Simulation summary

Compound; Space group; Method; Calculated largest energy gap near the Fermi level [eV]; Calculated highest occupied to lowest unoccupied eigenvalue gap [eV]
W3MoSe6Te2; P3m1; PBE0@PBE; 1.529; 1.529